Simulation summary

TASK predicts that rhombohedral double perovskite Ba2BiSbO6 has a calculated band gap of 2.9 eV.